DFT results

PET-OMat-S (machine-learned potential) run on Ta4ReWMnFe (Pmm2) finished: bulk modulus = 237 GPa